Formula & Symmetry & Case & measured & Method & Electron affinity χ [eV] \\
\hline
(001) B-tantala surface & C2/c, no. 15 & 8.1 Å thick film & Ta2O5 (phase not stated): electron affinity = 3.2 eV & DFT (r2SCAN) & 5.3 \\